DFT results

formula, system, method, remark, "E_T,vert(+1→0) − E_V(GaN) [eV]", "E(q = 0, geometry of q = +1) − E(q = 0, relaxed geometry) [eV]", "E_T,vert(0→+1) − E_V(GaN) [eV]", "E(q = +1, geometry of q = 0) − E(q = +1, relaxed geometry) [eV]", mass-weighted displacement ΔQ between charge states +1 and 0 [amu^½ Å]
"V_Ga close to the coherent Al0.25Ga0.75N/GaN(0001) heterointerface, Al0.25Ga0.75N strained to GaN", "3.6 Å into the GaN from interface 1, the Ga face, (0001), of GaN against Al0.25Ga0.75N, at a site bonded to 4 N", HSE06, one site in one model; a metastable level; a broken-symmetry spin state; this method missed its lab check, 1.07, 0.35, 0.29, 0.43, 1.8